| compound | symmetry | case | theory | remark | result |
|---|---|---|---|---|---|
| 4H-carborundum | #186 | boron–boron complex (B_C–B_Si), 4H polytype, charge -1, spin 1/2, on the hexagonal site of Si and the quasi-cubic site of C, about Cs symmetry, nucleus: B with 3 C at 1.69 to 1.70 Å, part of the defect, 2.05 Å from the atom with the most spin | r2SCAN on HSE06 geometries | - | ¹¹B quadrupolar coupling constant CQ 1.78 MHz; spin density integrated over the atom's Voronoi cell 0.207 electrons |
| BN (boron nitride) | #216 | nitrogen-site vacancy (V_N), charge +2, spin 1/2, about Td symmetry, nucleus: B with 4 N at 1.55 to 1.57 Å, 2.57 Å from the atom with the most spin, mean of 12 alike | PBEsol on HSE06 geometries | the sign means little, as η is near 1 | ¹¹B quadrupolar coupling constant CQ 0.34 MHz |